DFT results

Crystal, Space group, Case, Theory, Result
WAs2, C2/m, "Br substituting for As (6-fold site), 1 in 24", r²SCAN+D3(BJ)-ATM, DOS within ~0.4 eV of EF 0.421 states/eV per atom
Pt7CaBa2B2, #12, "neutral Pt_Ba center, simulation box of 36 atoms", BEEF-vdW, DOS within ~0.4 eV of EF 0.321 states/eV per atom
Mo3Al8, C2/m, "V substituting for Mo (11-fold site), 1 in 9", hybrid DFT (HSE06), DOS within ~0.4 eV of EF 0.147 states/eV per atom
Pt3Si, C2/m, -, vdW-DF3-opt1, DOS within ~0.4 eV of EF 0.327 states/eV per atom
In4Sb3Se, #121, "neutral In_Sb center (site 1 of 2), simulation box of 32 atoms", rMS-RPBEl, DOS within ~0.4 eV of EF 0.204 states/eV per atom
Ca2YPt9, C2/m, -, optB88-vdW, DOS within ~0.4 eV of EF 0.609 states/eV per atom
SrAgZnSi2, I-4m2, -, HSEsol, DOS within ~0.4 eV of EF 0.189 states/eV per atom
Fe4ScP2, #136, "Cu_Fe center, 1 of 16 replaced", HSEsol, DOS within ~0.4 eV of EF 0.284 states/eV per atom; electron spin polarization in an energy window around EF -43.92 %; total spin moment per cell 40.26 Bohr magnetons; highest spin magnetic moment among all atomic sites 2.953 Bohr magnetons